DFT results

At the PBEsol level, a (110) slab of B1 lead(II) telluride (film 13.7 angstroms in thickness) shows a specific surface energy of 0.35 J/m^2.
At the r2SCAN+D3(BJ)-ATM level, a neutral Ga vacancy (next to 2 P and 2 Sb) in InGa2P2Sb (Cm) (36-atom cell) (remark: doubtful) shows a M$_{tot}$ per cell of 0.299 μB and a largest atomic spin magnetic moment of 0.078 μB.
According to HSE06, a (10$\bar{1}$0)-oriented film of Pt$_{2}$Ir (film thickness ~12 Å, {211}-oriented with respect to the parent cubic axes, Ag in place of the outermost Pt) has a DOS near E$_{F}$ (about ±0.2 eV) of 0.778 states/eV per atom.
At the SCAN+rVV10 level, a neutral tantalum-on-niobium antisite defect (TaNb) in Rh$_{3}$Nb$_{2}$Ta (P4/mmm, #123) (24-atom host supercell) shows a DOS near E$_{F}$ (about ±0.4 eV) of 0.768 states/eV per atom.
According to r²SCAN, a (11$\bar{2}$0) slab of InCaCsBr$_{6}$ (P312, #149) (film 3.6 angstroms in thickness) has a CBM depth below vacuum of 3.41 eV.
According to HSE06, TiZrHf$_{2}$N$_{4}$ (R$\bar{3}$m, #166) has a theoretical electronic band gap of 0.00 eV.
According to r²SCAN, YScRhPt (P4mm) has a DOS near E$_{F}$ (about ±0.4 eV) of 0.521 states/eV per atom.
According to HSEsol, a (110)-oriented film of AgAu$_{8}$ (roughly 12 Å in thickness, corresponding to a {100} face of the cubic parent) has a work function Φ of 5.05 eV.